DFT results

the reaction Ir(MeCp)(cod)* → Ir(MeCp)* + cod* on Ir(211) precovered with 7.7 CO per nm², 1.82 nm² cell, cod: 1,5-cyclooctadiene by optB88-vdW//rev-vdW-DF2 (remark: the same calculation in rev-vdW-DF2 missed its lab check on clean surfaces' barriers; a lower path may have been missed; DFT didn't follow the whole path) → activation energy from the adsorbed reactant 1.56 eV, Ea,app (from the gas-phase reactant) 0.16 eV
the reaction Ru(C2H5)Cp(CO)2* → Ru(C2H5)(CO)2* + (Cp)* on Ru(10-11) by r²SCAN+rVV10//rev-vdW-DF2 (remark: the same calculation in rev-vdW-DF2 missed its lab check; DFT didn't follow the whole path) → activation energy from the adsorbed reactant 0.27 eV, Ea,app (from the gas-phase reactant) -3.88 eV